Calculations on Cl loss from adsorbed AlCl₃ to give AlCl₂* and Cl* on the Al/Ir termination of IrAl(110) after preadsorption of 2.9 PF₃/nm² (cell cross-section 1.02 nm^2) with harmonic transition-state theory on r2SCAN+rVV10//rev-vdW-DF2 (remark: the same calculation in rev-vdW-DF2 missed its lab check on clean surfaces' barriers; may be too fast, as any rise to the separated fragments isn't counted) yield a log10(k_f/s⁻¹) at 200 °C of 9.0, a log10(k_f/s⁻¹) at 300 °C of 9.7, a log10(k_f/s⁻¹) at 400 °C of 10.2 and a log10 of the reactive sticking coefficient at 300 °C, neglecting site blocking by the layer of 0.0.

With r2SCAN+rVV10//rev-vdW-DF2, we obtain for the elementary step BHF* + * → BH* + F* on Ir(100) (remark: the same calculation in rev-vdW-DF2 missed its lab check) an activation energy (E_a) relative to the adsorbed reactant state of 0.62 eV.

Calculations on the reaction SiClF* → SiCl* + F* on Si-terminated ZrSi2(021) (axes c < a < b) with harmonic transition-state theory on rev-vdW-DF2 (remark: this method missed its lab check on barriers) yield a log10(k_f/s⁻¹) at 200 °C of 6.7, a log10(k_f/s⁻¹) at 300 °C of 7.7, a log10(k_f/s⁻¹) at 400 °C of 8.5 and a log₁₀(k_−1/s⁻¹), reverse step, per site with θ = 1 for each reacting adsorbate, T = 300 °C of 4.8.

Calculations on an added F atom (bonded to 3 Ti at 2.04 to 2.47 Å and 1 Hf at 2.69 Å; 0.6 Å outside the electrode's outer plane) at interstitial F (0.6 Å outside the electrode's outer plane) in a stack of monoclinic HfO2(010) between TiN(001) electrodes with 7.5 more O per nm² with LAK ΔSCF on r2SCAN geometries (remark: atoms' shifts narrowly missed their lab check; one small model of the interface; includes a wider rearrangement of the stack; atoms move off their sites; the oxide's binding energies are probably too high) yield a F 1s core-electron binding energy (CEBE) from the Fermi level, with one-line calibration to experiment of 685.28 eV.

With DFT (r2SCAN), we obtain for interstitial Fe in ZrO2 [P42/nmc] (remark: a lower state may be missing) a Fe local moment for q = -1 (PAW sphere) of 1.87 μ_B.

With hybrid DFT (HSE06), we obtain for a defect pair of a fluorine substitutional on nitrogen and an aluminum substitutional on gallium in gallium mononitride (charge +1, spin 1/2, about Cs symmetry, nucleus: Ga with 4 N at 1.94 to 1.95 Å, 3.13 Å from the atom with the most spin, mean of 2 alike) (remark: this charge is never the stable one; the sign means little, as η is near 1) a ⁶⁹Ga quadrupole coupling constant of -3.57 MHz and an asymmetry of the EFG tensor of 0.93.

Calculations on the breakup of surface-bound SiHCl₃ into an adsorbed SiCl₃ fragment and one hydrogen adatom on the scandium/silicon-terminated (010) face of ScSi (c the shortest axis, b the longest) with r2SCAN+rVV10//rev-vdW-DF2 (remark: the same calculation in rev-vdW-DF2 missed its lab check; the path may rise further; it probably has a faster way to split; only an estimate, as no saddle converged; a reactant or product has no intact minimum; further bonds break past the saddle) yield an apparent activation barrier, referenced to the gas-phase reactant of -2.84 eV.

Calculations on the aqueous cleavage of the Mo-O bond of MoO₂(OH)-OMoO₂OH (a cluster model of MoO₃) by oxalic acid (3 extra explicit H2O, [etchant] = 1 M, incoming ligand coordinates to the metal first) with PBE0-D3(BJ)/SMD//B3LYP-D4 (remark: this method missed its lab check; rough, as its top isn't a saddle; the metal has fewer neighbors than in many solids, so may react far more easily than its film; the metal may hold too few waters; ωB97M-V's barriers on metals are below measured ones; forms with a further bridge, which can be much lower, were left out) yield a Gibbs free energy of activation ΔG‡ at 25 °C for the greatest climb from the reactants or any previously reached minimum of 38.9 kJ mol⁻¹ and a base-10 logarithm of the per-bond Eyring rate in s⁻¹ at 25 °C and an etchant concentration of 1 mol L⁻¹ of 6.0.

With rev-vdW-DF2//r2SCAN+rVV10, we obtain for the reaction O-Mn(iPr-amd)* + NH3 → O-Mn(NH2)* + HiPr-amd (co-reactant's ligand exchange; following O-H* + Mn(iPr-amd)2 → O-Mn(iPr-amd)* + HiPr-amd; the grafted Mn is bonded to one O and one OH of the surface; iPr-amd = N,N'-diisopropylacetamidinato) on α-cristobalite SiO₂(101) with 4.9 single Si-OH groups per nm² (periodic surface cell, 1.63 nm²) (remark: not checked against measurements; includes a rearrangement after desorption; other bonds change too) a desorption energy E_des (gaseous product) of -0.09 eV.

With LDA on r2SCAN+rVV10 geometries, we obtain for P-for-N substitution at the (213̄0) 180° domain wall of wurtzite-structure GaN (IDB* domain wall, kink-to-kink distance 2½ cells, step carried by the kinks already present, charge state q = 0, planar defect density of 1 per 87 Å² of wall) (remark: not checked against measurements) a defect–wall interaction energy, with attraction counted as positive of 0.029 eV and an absolute energy difference between the two domains of 0.000 eV.

Calculations on WZ Ga₀.₆₇Sc₀.₃₃N(0001) between W-terminated WN(0001) plates with no voltage across them (8 cation planes thick, ordered alloy with zigzag chains of the rarer cation, NiAs-type WN strained to fit the film, single domain, at the interface that the polarization points away from) with r2SCAN+rVV10 (remark: not checked against measurements; an interface reacted) yield an areal number density of film Sc to electrode W contacts of 10.6 per nm², a d_min(Sc_film–W_electrode) of 3.00 Å and an average Sc(film)–W(electrode) bond length of 3.05 Å.

With DFT (r2SCAN), we obtain for an O atom (bonded to 1 In, 2 Ga and 1 Zn; to 2 Ga and 1 Zn without the defect; 3.25 Å from the defect) at interstitial H (charge +1; as a hydroxyl; nearest metals Ga at 2.4 Å, Zn at 2.5 Å, Ga at 3.1 Å, Ga at 3.2 Å and Ga at 3.3 Å) in amorphous In-Ga-Zn-O (In:Ga:Zn = 1:4:1) (remark: not checked against measurements; a learned potential made the glass; includes a lasting rearrangement of the glass; without the cell's charged background, about 0.2 eV higher per unit of positive charge; with the core hole its sign may differ) an initial-state O 1s core-level shift (CLS) from the mean O binding energy in the defect-free film of 0.31 eV and an O 1s binding energy shift in the initial-state approximation, relative to the same atom without the defect of 0.27 eV.

Calculations on the reaction Co(PEt3)* + 2 Cl* → CoCl2(PEt3)(g) at the added Co atom (originally bonded to 4 Cl) on CoCl₂(101̄4) with a single CoCl₂ unit added (1.49 nm^2 surface supercell) with r2SCAN+rVV10 (remark: not checked against measurements; another spin state is close in energy) yield an E_des of the etch product of 2.16 eV.

Calculations on F on O's site next to Y on Zr's site in HfZrO4 [Pc] (polar orthorhombic phase, Hf and Zr in alternate (001) planes, charge -2, on the O site with 2 Zr at 2.04 to 2.16 Å and 1 Hf at 2.13 Å, atom: F with 1 Hf at 2.10 Å, 1 Y at 2.19 Å, 1 Zr at 2.32 Å and 5 O at 2.46 to 2.69 Å, part of the defect) with r2SCAN ΔSCF (remark: such values missed their lab check, which had only other elements) yield a ΔE_B(F 1s) relative to F_O (q = +1) of -0.81 eV, an initial-state contribution to the F 1s core-level shift relative to substitutional F on the O site in charge state +1 of -0.72 eV and a core-hole screening contribution to the F 1s binding-energy shift with respect to substitutional F_O with charge +1 of -0.09 eV.

Calculations on a single In adatom on the Rh(100) surface with RPBE (remark: the same calculation in r2SCAN+rVV10 missed its lab check on barriers) yield a lowest hopping diffusion barrier of 0.393 eV.

Calculations on magnesium as a solute on the (111) face of copper [Fm3̄m] (unreconstructed (557) slab with close-packed, square-faceted steps and 12.4 Å terraces, Mg embedded in the outermost layer on step-foot Cu sites at 7.6 Å intervals along the step) with DFT (PBEsol) (remark: converged only to about 0.04 eV) yield a change in work function (Φ − Φ_clean) of 0.03 eV.

With CCSD(T)//ωB97X-D3(BJ), we obtain for the ionizing electron–In(SiCl₃)Cl₂ collision producing InCl₂ + SiCl₃⁺ + 2e in the gas phase (remark: not checked against measurements) a thermochemical threshold at 0 K of 10.39 eV.

With r2SCAN+rVV10//rev-vdW-DF2, we obtain for the reaction Al(CH3CH(CH2)CH3)2(Me-amd)* → Al(CH3CH(CH2)CH3)2* + Me-amd* on Al/Cu-terminated η2-CuAl(001) (axes b < c < a) (Me-amd: N,N'-dimethylacetamidinate) (remark: this method puts whole depositions too far uphill) a reaction energy for separately adsorbed reactants and products of -0.35 eV.

With rev-vdW-DF2, we obtain for the Hf(HCl)(NH₂)Cl* fragmentation step giving Hf(NH₂)Cl* + HCl* on a HfN(100) slab with an Hf/N mixed termination (remark: this method missed its lab check; freeing the products takes more than this barrier; a reactant or product has no intact minimum; further bonds break past the saddle) an activation energy (E_a) relative to the adsorbed reactant state of 0.15 eV.

Calculations on a defect pair of a vacant oxygen site and an yttrium substitutional on hafnium in o-hafnium(IV) oxide [Pca2₁] (charge +2, spin 1/2, on the O site with 3 Hf at a mean 2.10 Å, about C1 symmetry, nucleus: Hf with 7 O at 2.05 to 2.21 Å, 2.13 Å from the atom with the most spin) with hybrid DFT (HSE06) (remark: the electron may be partly the host's own; the isotropic part lacks core polarization) yield an A_iso(¹⁷⁷Hf) of -22.6 MHz and a ¹⁷⁷Hf dipolar HFC A_dip (A∥ = A_iso + 2A_dip) of 0.72 MHz.

With HISS, we obtain for Pt on Al's site in wurtzite AlN [P63mc] (net spin 2 μB at charge -1 and 1 μB at charge -2) (remark: such barriers missed their lab check, and real ones can be far lower) a classical activation energy for electron capture at charge -1, from the CC diagram of 2.50 eV and an E_b (Marcus), electron capture, q = -1 of 0.81 eV.

Calculations on Pt on Zn's site in MgZnSe2 [P-4m2] (an ordered alloy) with r2SCAN+rVV10 with HSE06 band edges (remark: a charge may not be stable) yield a most positive stable charge of 2 e.

Calculations on a single Zn adatom on Mo(211) with transition-state theory on PBEsol with r2SCAN+rVV10's prefactor (remark: the same calculation in r2SCAN+rVV10 missed its lab check on barriers) yield a single-path hopping rate in the second most favorable direction at 25 °C of 3.2e-06 s⁻¹, a single-path hopping rate in the second most favorable direction at 100 °C of 0.015 s⁻¹, a single-path hopping rate in the second most favorable direction at 250 °C of 220 s⁻¹ and a single-path hopping rate in the second most favorable direction at 400 °C of 45000 s⁻¹.

Calculations on an O atom (bonded to 1 In, 2 Ga and 1 Zn; 2.54 Å from the defect) at interstitial H (charge -1; as H on metal; nearest metals Ga at 1.6 Å, Zn at 1.8 Å, Ga at 3.1 Å, In at 3.2 Å and Ga at 3.3 Å) in amorphous In-Ga-Zn-O (In:Ga:Zn = 1:3:2) with HSE06 on r2SCAN geometries (remark: such values missed their lab check; a learned potential made the glass; usually not the lowest form at this charge) yield a ¹⁷O C_Q of 1.52 MHz.